DFT results

Formula & Symmetry & Case & Theory & Result \\
\hline
V2MoRu & No. 225 & (110) slab, 6.4 Å thick film & GGA-PBEsol & E_vac − E_F 4.85 eV \\
InGaSeTe & P3m1 & - & PBE+D3(BJ) & lattice parameter a 4.054 angstrom; lattice parameter c 33.42 angstrom \\